Formula & Space group & System & lab value & Method & Calculated smallest direct gap [eV] \\
\hline
Mg2SiO4 & Fd-3m & -1% uniaxial strain along [001] & unstrained Mg2SiO4 (forsterite, Pnma): band gap 8.8 eV (298 K, approximate value) & HSE06@PBE & 6.996 \\
LiAuF6 & R-3 & - & - & HSE06@PBE & 4.393 \\